{"compound": "P42/nmc Al:HfO2 (12.5% Al on the cation sublattice, 3.12% compensating V_O on the O sublattice, dopants filling adjacent (010) cation planes in sequence, indexed in the polar-phase cell)", "system": "Hf28Al4O62 supercell, zero stress", "method": "HSE06", "remark": "not checked against measurements; the tetragonal cell is distorted, and is tetragonal only on average", "shortest lattice parameter of the pseudocubic cell [Å]": 5.019, "intermediate pseudocubic lattice parameter [Å]": 5.063, "longest pseudocubic lattice constant [Å]": 5.112}
{"compound": "gaseous SiEt4", "system": "name: tetraethylsilane", "method": "ωB97M-V without VV10//ωB97X-D3(BJ)", "remark": "not checked against measurements", "orientationally averaged static electronic polarizability [Å³]": 18.6}
{"compound": "Si at the coincidence interface of Ru(0001) with Al-terminated α-Al2O3(0001)", "system": "ground-state interstitial site, one solute per 0.76 nm² of interface, 3:1 surface-cell match, rotation angle 30°, Al2O3 under -1.6% and -1.6% in-plane strain", "method": "r2SCAN", "remark": "not checked against measurements; an idealized interface, with no sites tried inside the Al2O3; the cell's two interfaces act on each other across the thin layer", "impurity segregation energy with respect to the substitutional position in bulk Ru (negative = attractive) [eV]": 0.77}
{"compound": "Al(C2H5)Br2 adsorbed on Al-terminated γ-TiAl(110)", "method": "optB88-vdW//rev-vdW-DF2", "remark": "the same calculation in rev-vdW-DF2 missed its lab check on binding energies", "harmonic-oscillator adsorption free energy at 10 Pa, 200 °C [eV]": -0.50, "harmonic-oscillator adsorption free energy at 10 Pa, 300 °C [eV]": -0.22, "harmonic-oscillator adsorption free energy at 10 Pa, 400 °C [eV]": 0.05}
{"compound": "diamond cubic Si", "space_group": "Fd-3m", "system": "Ge on Si's site next to a vacancy of Si, charge -1, spin 3/2, about C3v symmetry, nucleus: Si with 4 Si at 2.36 to 2.37 Å, 2.36 Å from the atom with the most spin, mean of 6 alike", "method": "DD-PBE0 on HSE06 geometries", "remark": "the ground state is unsure", "spin density integrated over the atom's Voronoi cell [electrons]": 0.043}
{"compound": "an adlayer of Me-amd on Ni/Si-terminated NiSi(111)", "system": "1.54 nm² cell, Me-amd: N,N'-dimethylacetamidinate", "method": "rev-vdW-DF2", "remark": "a forced packing, past saturation", "work function at a coverage of 4.5 per nm² [eV]": 1.88, "adsorbate Bader charge, averaged over the adlayer, at 4.5 adsorbates/nm² [e]": -0.84}
{"compound": "reaction BBr3(CO)(g) + e⁻ → BBr3⁻(g) + CO(g)", "method": "PBE0-D3(BJ)//ωB97X-D3(BJ)", "remark": "not checked against measurements", "thermodynamic threshold (T = 0 K) [eV]": -0.70}
{"compound": "the aqueous cleavage of the Si-N bond of Si(OH)3-NH2 (a cluster model of silicon nitride) by water", "system": "2 further explicit waters, in pure water, associative path", "method": "ωB97M-V/SMD//B3LYP-D4", "remark": "this method missed its lab check", "ΔG of the reactant complex vs. separated reactants (25 °C) [kJ/mol]": 10.0, "Gibbs activation energy ΔG‡ of TS1 measured from the separate reactants (2 H transfers with formation of the Si-O bond, 25 °C) [kJ/mol]": 60.3, "ΔG(INT) vs. separated reactants (adduct, 25 °C) [kJ/mol]": -7.1, "Gibbs free energy of TS2 (Si–N bond cleavage) relative to the separated reactants at 25 °C [kJ/mol]": 4.2, "free energy of the product complex with respect to the isolated reactants at 25 °C [kJ/mol]": -35.1}
{"compound": "hydroxylated monoclinic ZrO2(-111), with 4.5 bridging OH per nm²", "system": "surface O atom (bonded to 3 Zr, and to Hf of the adsorbate; 0.9 Å below the adsorbate-free surface's top heavy atom) beside the adsorbed product of the step O-H* + Hf(NEtMe)4 → O-Hf(NEtMe)3* + HNEtMe, coverage 0.75 per nm²", "method": "r2SCAN+rVV10", "remark": "the product may have lower forms", "d_min(O–Zr) [Å]": 2.20, "longest O–Zr bond length [Å]": 2.35, "bond length between surface O and adsorbate Hf [Å]": 2.19}
{"compound": "amorphous Al2O3 with 7.2 OH per nm²", "system": "reaction PhCOOH → C7H5O2* + H* (by O-H scission; PhCOOH = benzoic acid), 1.11 nm² cell", "method": "ωB97M-V//r2SCAN+rVV10", "remark": "not checked against measurements; one patch of a glass that a learned potential made; other bonds change too; the slab has a lower form", "reaction energy from the separated reactants to the adsorbed products, with the surface annealed [eV]": -1.80}
{"compound": "amorphous In-Ga-Zn oxide (In:Ga:Zn = 1:2:1)", "system": "O atom (bonded to 3 Ga; 2.61 Å from the defect) at interstitial H (charge +1; as a hydroxyl; nearest metals Ga at 2.3 Å, Zn at 2.4 Å, Ga at 2.5 Å, Zn at 2.7 Å and Ga at 2.9 Å)", "method": "r2SCAN", "remark": "such values missed their lab check; a learned potential made the glass", "C_Q (e²qQ/h) of ¹⁷O [MHz]": 5.96, "η_Q": 0.30}
{"compound": "gas-phase reaction SnH2(NH2Me) → SnH2 + MeNH2", "method": "a collision-limit estimate on CCSD(T)//PBE0-D3(BJ)", "remark": "not checked against measurements", "upper limit of log10 k∞ (k∞ in s⁻¹) at 200 °C": 6.7, "upper limit of log10 k∞ (k∞ in s⁻¹) at 300 °C": 8.5, "upper limit of log10 k∞ (k∞ in s⁻¹) at 400 °C": 9.7}
{"compound": "amorphous In-Ga mixed oxide with a molar In-to-Ga ratio of 2:1", "system": "O atom (bonded to 2 In and 2 Ga; 3.17 Å from the defect) at an O vacancy holding two H (charge +2; as one H on metal and a hydroxyl; the missing O was bonded to 4 In; nearest metals In at 2.1 Å, In at 2.2 Å, In at 2.3 Å, In at 2.6 Å and In at 3.6 Å)", "method": "HSE06 on r2SCAN geometries", "remark": "such values missed their lab check; a learned potential made the glass", "C_Q (e²qQ/h) of ¹⁷O [MHz]": -1.97}
{"compound": "ordered Hf0.5Zr0.5O2", "space_group": "Pc, no. 7", "system": "point defect V_O, polar orthorhombic phase, Hf and Zr in alternate (001) planes, charge +1, spin 1/2, on the O site with 1 Hf and 2 Zr at a mean 2.11 Å, about C1 symmetry, nucleus: O with 2 Hf at 2.05 to 2.14 Å and 1 Zr at 2.13 Å, 3.21 Å from the atom with the most spin", "method": "r2SCAN on HSE06 geometries", "remark": "in a test radical the isotropic part was over 25% off the all-electron value", "isotropic hyperfine interaction with the oxygen-17 nucleus [MHz]": -12.2, "electron–nuclear dipolar coupling constant T for ¹⁷O (A∥ = A_iso + 2T) [MHz]": -4.33}
{"compound": "H loss from cyclo[CH(CH2CH3)CH2CH2CH2CH2]* to the surface, giving cyclo[C(CH2CH3)CH2CH2CH2CH2]* + H*, on Al/Ni-terminated NiAl(110)", "method": "RPBE//rev-vdW-DF2", "remark": "the barrier may be too low, as DFT didn't follow the whole path; the reactant is unbound in this method, so this means little", "forward activation barrier from the adsorbed reactant [eV]": 1.70}
{"compound": "GaEt3 adsorbed on bare Si0.5Ge0.5(100), with buckled dimers (p(2×2))", "system": "coverage 0.82 per nm², reacted: split into GaC4H10 (on Ge) and C2H5 (on Si), 1 Ga-C bond opened", "method": "RPBE-D3//r2SCAN+rVV10", "remark": "the same calculation in r2SCAN+rVV10 missed its lab check; one random arrangement of the alloy; other products may be lower", "reactive adsorption energy relative to the gas-phase molecule (negative = exothermic) [eV]": -2.37}